First-principles data

BiKO5Sr2 (space group Immm, no. 71) | r²SCAN with the gap of HSE06, with independent particles | thin-film extinction coefficient (k) at λ = 248 nm: 0.40 | n_film(248 nm): 1.85
PbSe2Ta (space group P-6m2, no. 187) | r²SCAN, with independent particles | thin-film extinction coefficient (k) at λ = 248 nm: 2.58 | n_film(248 nm): 2.39
AcHg2O (space group P2_1/m, no. 11) | r²SCAN, with independent particles | thin-film extinction coefficient (k) at λ = 248 nm: 1.38 | n_film(248 nm): 1.13
NiSc2Si (space group P2_1/m, no. 11) | r²SCAN, with independent particles | thin-film extinction coefficient (k) at λ = 248 nm: 1.95 | n_film(248 nm): 2.00